Calculated properties

## amorphous Si3N4 with 4.3×10¹⁴ cm⁻² NH2 and 4.3×10¹⁴ cm⁻² NH, reaction N-H* + MoOF4 → N-MoOF3* + HF at a full inhibitor layer of acetylacetone (enol) (bound by Hacac + NH2* → C5H7O2* + NH3; 3.4 per nm²), 1.16 nm² cell, gas at 10 Pa
transition-state theory on optB88-vdW//r²SCAN+rVV10 results
remark: not checked against measurements; from a constrained structure, not a true saddle; its edge-sharing tetrahedra may be unusually reactive; one patch of a glass that a learned potential made; the slab has a lower form; with estimated vibrations
Arrhenius activation energy of the reaction from the adsorbed state (400 °C): 1.89 eV
log10 of the rate constant of the reaction from the adsorbed state in s⁻¹ (400 °C): -0.9
log10 of the reverse rate constant in s⁻¹ (400 °C): 11.3
log10 of the reaction probability per collision (400 °C): -8.0